Simulation summary

centrosymmetric orthorhombic (Pbcn) Hf₀.₅Zr₀.₅O₂ with Al dopants on 12.5% and W dopants on 6.25% of the metal sites, stress-free, one quasi-random Hf13Zr13Al4W2O64 cell
functional: r2SCAN+rVV10
effective coordination number of Al: 5.5
mean bond length of Al: 1.937 Å
effective coordination number of Hf: 5.7
mean bond length of Hf: 2.071 Å
effective coordination number of Zr: 5.7
mean bond length of Zr: 2.089 Å

layered hexagonal phase of AlN containing beryllium at 25% and tin at 25% of the cation sites, constrained to stay flat, stress-free, one quasi-random Al24Be12Sn12N48 cell
functional: r2SCAN+rVV10
effective coordination number of Al: 3.8
mean bond length of Al: 1.910 Å
effective coordination number of Be: 2.9
mean bond length of Be: 1.726 Å
effective coordination number of Sn: 4.3
mean bond length of Sn: 2.070 Å

antipolar Pbca phase of HfO₂ with Al substituted on 12.5% of the cation sites and 3.12% of the O sites vacant for charge compensation, clamped to the polar phase's (111) plane at +2% biaxial strain, in its own lowest orientation, one quasi-random Hf28Al4O62 cell
functional: r2SCAN+rVV10
effective coordination number of Al: 5.0
mean bond length of Al: 1.905 Å
effective coordination number of Hf: 6.5
mean bond length of Hf: 2.132 Å
effective coordination number of O: 3.2
mean bond length of O: 2.097 Å

aluminum and phosphorus co-doped tetragonal-phase HfO₂ (P42/nmc), at 3.12% and 3.12% of cation sites, respectively, stress-free, one quasi-random Hf30AlPO64 cell
functional: r2SCAN+rVV10
remark: the tetragonal cell is distorted, and is tetragonal only on average
effective coordination number of Al: 4.8
mean bond length of Al: 1.887 Å
effective coordination number of Hf: 6.5
mean bond length of Hf: 2.124 Å
effective coordination number of P: 4.0
mean bond length of P: 1.560 Å